Task: estimate the HSE06 result for the In$_{\mathrm{Ga}}$–Mn$_{\mathrm{Ga}}$ center in alpha-gallium mononitride (charge +2, spin 1, about C1 symmetry, nucleus: N with 1 Mn at 1.82 Å and 3 Ga at 2.04 Å, 1.82 Å from the atom with the most spin, mean of 2 alike).
Answer: isotropic hyperfine parameter A$_{iso}$ of ¹⁴N -3.29 MHz, axial part b of the ¹⁴N hyperfine interaction (A∥ = a$_{iso}$ + 2b) -2.50 MHz, C$_{Q}$(¹⁴N) 1.33 MHz, η$_{EFG}$ 0.05, net spin within the atom's Voronoi cell -0.069 electrons and N$_{s}$↑ − N$_{s}$↓ in the atom's PAW sphere -0.004 electrons

Task: estimate the PBEsol on HSE06 geometries result for the Mg$_{\mathrm{B}}$–H$_{\mathrm{i}}$ center in cubic boron nitride (charge +1, spin 1/2, about Cs symmetry, nucleus: N with 3 B at 1.52 Å and 1 Mg at 1.86 Å, with the most spin) (remark: probably depends on the cell's size).
Answer: isotropic hyperfine parameter A$_{iso}$ of ¹⁴N 5.56 MHz, axial part b of the ¹⁴N hyperfine interaction (A∥ = a$_{iso}$ + 2b) 10.6 MHz and net spin within the atom's Voronoi cell 0.188 electrons

Task: estimate the DD-PBE0 on HSE06 geometries result for Hf on Al's site in wurtzite AlN (space group P63mc) (charge -1, spin 1, about Cs symmetry, nucleus: N with 4 Al at 1.84 to 1.91 Å, 3.53 Å from the atom with the most spin) (remark: the ground state is unsure).
Answer: isotropic hyperfine parameter A$_{iso}$ of ¹⁴N 26.7 MHz, axial part b of the ¹⁴N hyperfine interaction (A∥ = a$_{iso}$ + 2b) 1.65 MHz, C$_{Q}$(¹⁴N) -0.38 MHz and net spin within the atom's Voronoi cell 0.105 electrons